Simulation summary

1. Li2Ba2CeO5 (C2/m, no. 12): r2SCAN ΔE(VB1–VB2) 0.08 eV
2. Ba8In8O19 (Cm, no. 8): r2SCAN ΔE(VB1–VB2) 0.02 eV
3. Ca2TeSe (R-3m, no. 166): r2SCAN+rVV10 ΔE(VB1–VB2) 0.00 eV
4. CsLaTeS (R3m, no. 160): r2SCAN+rVV10 ΔE(VB1–VB2) 0.00 eV
5. Na2Nb2SeS3 (P3m1, no. 156): r2SCAN ΔE(VB1–VB2) 0.57 eV
6. Bi2InO4Br (P4/mmm): r2SCAN ΔE(VB1–VB2) 0.72 eV
7. SrCa2ZnSe4 (Cmcm, no. 63): r2SCAN+rVV10 ΔE(VB1–VB2) 0.10 eV
8. C2H6PONSCl2 (P-1): r2SCAN+rVV10 ΔE(VB1–VB2) 0.05 eV
9. KLaTi2O6 (C2/c, no. 15): r2SCAN ΔE(VB1–VB2) 0.00 eV
10. glaserite-type K3YV2O8: r2SCAN ΔE(VB1–VB2) 0.00 eV
11. Hf3TiO8 (P-1, no. 2): r2SCAN ΔE(VB1–VB2) 0.06 eV
12. BaSrHgSb2 (Cmc21, no. 36): r2SCAN+rVV10 ΔE(VB1–VB2) 0.00 eV
13. Hg2NiF8 (C2/m, no. 12): r2SCAN+U+rVV10 ΔE(VB1–VB2) 0.21 eV
14. Na4TmSc3Se8 (R-3m, no. 166): r2SCAN ΔE(VB1–VB2) 0.00 eV
15. Cs2CdSnI6 (Fm-3m, no. 225): r2SCAN+rVV10 ΔE(VB1–VB2) 0.83 eV
16. C8H11N7O5 (P-1): r2SCAN+rVV10 ΔE(VB1–VB2) 0.00 eV
17. CaGeO2(OH)2 (Cc): r2SCAN ΔE(VB1–VB2) 0.16 eV
18. Na2ZnCl4 (Pnma, no. 62): r2SCAN ΔE(VB1–VB2) 0.00 eV
19. Ba2ErBiO6 (C2/m, no. 12): r2SCAN ΔE(VB1–VB2) 0.00 eV
20. SrYBO4 (P21/m): r2SCAN ΔE(VB1–VB2) 0.26 eV
21. K2Al2Sb3 (P21/c, no. 14): r2SCAN+rVV10 ΔE(VB1–VB2) 0.00 eV
22. Cu4GeS4 (P21/c, no. 14): r2SCAN ΔE(VB1–VB2) 0.02 eV
23. C26H30Cl2F2N4O2Pd (P-1, no. 2): r2SCAN+rVV10 ΔE(VB1–VB2) 0.06 eV
24. Sr2CaUS6 (P21/c): r2SCAN+rVV10 ΔE(VB1–VB2) 0.00 eV
25. Rb2BaAs2O6 (C2/m, no. 12): r2SCAN ΔE(VB1–VB2) 0.65 eV
26. Y2CuS4 (P21/c, no. 14): r2SCAN ΔE(VB1–VB2) 0.00 eV
27. Rb3LaSm2Te6 (C2/m, no. 12): r2SCAN+rVV10 ΔE(VB1–VB2) 0.00 eV
28. CsSmTe2 (R-3m, no. 166): r2SCAN+rVV10 ΔE(VB1–VB2) 0.00 eV
29. CsKBi2O4 (C2, no. 5): r2SCAN ΔE(VB1–VB2) 0.61 eV
30. GaOF (Fddd, no. 70): r2SCAN ΔE(VB1–VB2) 0.20 eV
31. Sr3S2I2 (C2/m): r2SCAN+rVV10 ΔE(VB1–VB2) 0.00 eV
32. Rb2ZrAs2 (Ibam, no. 72): r2SCAN+rVV10 ΔE(VB1–VB2) 0.59 eV